DFT results

Calculations on HF2⁻-mediated Si–O bond scission in the SiO2 model cluster Si(OH)3-OSi(OH)F2 in water (extra explicit waters: 3, etchant: 1 M, mechanism: associative) with r²SCAN-D4/SMD//B3LYP-D4 (remark: this method missed its lab check) yield a base-10 logarithm of the per-bond Eyring rate in s⁻¹ at 25 °C and an etchant concentration of 1 mol L⁻¹ of 5.6.
With ωB97M-V//r²SCAN+rVV10, we obtain for acetic acid adsorbed on β-Si3N4(0001) with 6.0 Si-H and 6.0 NH per nm² (0.67 intact molecules per nm²) (remark: not checked against measurements) an adsorption energy (negative if bound) of -0.56 eV.